First-principles data

Within B3LYP, Ca27PdC27Se8 (P-6m2, #187) is found to have a calculated band-gap energy (incl. SOC) of 2.21 eV, a ρ_calc of 2.90 g/cm3 and an energy relative to the most stable decomposition products of 86 meV/atom.
Tl9GaTi3O12 (P1) was studied in HSEsol, where its calculated band-gap energy (incl. SOC) equals 2.10 eV, its ρ_calc equals 7.92 g/cm3 and its energy relative to the most stable decomposition products equals 18 meV/atom.
PdHf18Sn5O48 (palladium hafnium tin oxide) (C2, #5) was studied in HSE06, where its calculated band-gap energy (incl. SOC) equals 3.54 eV.
AuAl15Ti8O40 (gold aluminum titanium oxide) (Pm, #6) was studied in HSE06, where its calculated band-gap energy (incl. SOC) equals 3.22 eV, its ρ_calc equals 4.06 g/cm3 and its energy relative to the most stable decomposition products equals 57 meV/atom.
Within r2SCANh, PdGe15O32 (C2, #5) is found to have a calculated band-gap energy (incl. SOC) of 3.34 eV, a ρ_calc of 6.49 g/cm3 and an energy relative to the most stable decomposition products of 41 meV/atom.
Hf31RuO64 (hafnium ruthenium oxide) (Cm, #8) was studied in HSE06, where its calculated band-gap energy (incl. SOC) equals 2.38 eV.
Within HSE06, Mg3Zn15Ge2F40 (Pm, #6) is found to have a calculated band-gap energy (incl. SOC) of 4.84 eV, a ρ_calc of 4.51 g/cm3 and an energy relative to the most stable decomposition products of 39 meV/atom.
Within HSE06, Li12Nb2Sb2O15(O2) (Cm) is found to have a calculated band-gap energy (incl. SOC) of 5.18 eV, a ρ_calc of 4.20 g/cm3 and an energy relative to the most stable decomposition products of 54 meV/atom.
Within HSEsol, Mg24In2Te13Se13 (R3, #146) is found to have a calculated band-gap energy (incl. SOC) of 1.52 eV, a ρ_calc of 3.77 g/cm3 and an energy relative to the most stable decomposition products of 69 meV/atom.
Within HSE06, In7AlP8 (indium aluminum phosphide) (F-43m, #216) is found to have a calculated band-gap energy (incl. SOC) of 1.67 eV.
Within HSE06, Rb31Ga(BF4)2Br24Cl6 (Cmm2) is found to have a calculated band-gap energy (incl. SOC) of 4.78 eV.
Within HSE06, Mg23RuMo8O48 (magnesium ruthenium molybdenum oxide) (R3, #146) is found to have a calculated band-gap energy (incl. SOC) of 1.58 eV, a ρ_calc of 4.37 g/cm3 and an energy relative to the most stable decomposition products of 75 meV/atom.